Calculated properties

## NbSnS4 in Cmmm, #65
PBE results
remark: doubtful: it includes the strain energy of another functional's geometry
heat of formation: -0.54 eV atom⁻¹